First-principles data

Within DFT (r2SCAN), Np1 O6 Sc1 Zn1 (space group P-31c) is found to have an energy separation to the next conduction band of 0.00 eV, an effective mass (holes) of 2.9 m_e, a density of states effective mass of holes of 4.7 m_e, a 300 K effective density of valence-band states NV of 2.6e+20 cm⁻³ and an energy separation ΔE to the next valence band of 0.07 eV.
K2 Mg1 O6 Pu1 (space group Fm-3m) was studied in DFT (r2SCAN), where its energy separation to the next conduction band equals 1.03 eV, its effective mass (holes) equals 13 m_e, its density of states effective mass of holes equals 38 m_e, its 300 K effective density of valence-band states NV equals 5.9e+21 cm⁻³ and its energy separation ΔE to the next valence band equals 0.00 eV.
Within DFT (r2SCAN), TlCeF5 (space group Immm) is found to have an energy separation to the next conduction band of 0.15 eV, an effective mass (holes) of 2.4 m_e, a density of states effective mass of holes of 5.6 m_e, a 300 K effective density of valence-band states NV of 3.3e+20 cm⁻³ and an energy separation ΔE to the next valence band of 1.62 eV.
YNpO4(OH)2 (space group P-1) was studied in DFT (r2SCAN), where its energy separation to the next conduction band equals 0.63 eV, its effective mass (holes) equals 2.8 m_e, its density of states effective mass of holes equals 5.0 m_e, its 300 K effective density of valence-band states NV equals 2.8e+20 cm⁻³ and its energy separation ΔE to the next valence band equals 0.43 eV.
CeHfTi2O8 (space group I-4) was studied in DFT (r2SCAN), where its energy separation to the next conduction band equals 0.00 eV, its effective mass (holes) equals 1.9 m_e, its density of states effective mass of holes equals 4.9 m_e, its 300 K effective density of valence-band states NV equals 2.7e+20 cm⁻³ and its energy separation ΔE to the next valence band equals 0.00 eV.